Simulation summary

crystal, space group, case, theory, remark, result
distorted-rutile niobium dioxide, "I41/a, tetragonal", P(i), DD-RSH-CAM, this charge state isn't settled, "distance from the P atom to its nearest neighbour, O (charge +1) 1.64 Å; distance from the P atom to its nearest neighbour, O (charge -1) 1.71 Å; distance from the P atom to its nearest neighbour, O (charge -3) 2.30 Å"
bixbyite dysprosia, -, P(i), HSE06 hybrid DFT, -, "distance from the P atom to its nearest neighbour, O (charge +5) 1.54 Å; distance from the P atom to its nearest neighbour, O (charge +3) 1.61 Å; distance from the P atom to its nearest neighbour, O (charge +1) 1.66 Å; distance from the P atom to its nearest neighbour, O (charge -1) 1.91 Å; distance from the P atom to its nearest neighbour, Dy (charge -3) 2.48 Å"
corundum (aluminum oxide), -, P(O), DD-RSH-CAM, -, "distance from the P atom to its nearest neighbour, O (charge +3) 1.64 Å; displacement of the P atom from the lattice site (charge +3) 1.35 Å; distance from the P atom to its nearest neighbour, O (charge +1) 1.79 Å; displacement of the P atom from the lattice site (charge +1) 0.40 Å; distance from the P atom to its nearest neighbour, Al (charge 0) 2.11 Å; displacement of the P atom from the lattice site (charge 0) 0.19 Å"
YAG (yttrium aluminum garnet), -, P(Y), DD-RSH-CAM, -, "distance from the P atom to its nearest neighbour, O (charge +2) 1.51 Å; displacement of the P atom from the lattice site (charge +2) 1.11 Å; distance from the P atom to its nearest neighbour, O (charge 0) 1.64 Å; displacement of the P atom from the lattice site (charge 0) 0.88 Å"
rutile TiO2, P42/mnm, P on O's site, HSE06 hybrid DFT, this charge state isn't settled, "distance from the P atom to its nearest neighbour, O (charge +7) 1.51 Å; displacement of the P atom from the lattice site (charge +7) 2.64 Å; distance from the P atom to its nearest neighbour, O (charge +5) 1.58 Å; displacement of the P atom from the lattice site (charge +5) 1.57 Å; distance from the P atom to its nearest neighbour, O (charge +4) 1.58 Å; displacement of the P atom from the lattice site (charge +4) 1.56 Å"
hexagonal La2O3, P-3m1, "P on O's site, on the 2d site with 4 La + 3 O neighbours at a mean 2.60 Å", r2SCAN meta-GGA, -, "distance from the P atom to its nearest neighbour, O (charge +5) 1.59 Å; displacement of the P atom from the lattice site (charge +5) 0.78 Å; distance from the P atom to its nearest neighbour, La (charge -1) 2.65 Å; displacement of the P atom from the lattice site (charge -1) 0.40 Å"
HfZrO4, P21, "interstitial P, an ordered alloy", r2SCAN meta-GGA, -, "distance from the P atom to its nearest neighbour, O (charge +5) 1.69 Å; distance from the P atom to its nearest neighbour, O (charge +3) 1.57 Å; distance from the P atom to its nearest neighbour, O (charge +1) 1.67 Å; distance from the P atom to its nearest neighbour, O (charge -1) 1.69 Å"
α-Ga2O3, R-3c, P on Ga's site, DD-RSH-CAM, -, "distance from the P atom to its nearest neighbour, O (charge +2) 1.66 Å; displacement of the P atom from the lattice site (charge +2) 0.18 Å; distance from the P atom to its nearest neighbour, O (charge 0) 1.66 Å; displacement of the P atom from the lattice site (charge 0) 0.32 Å"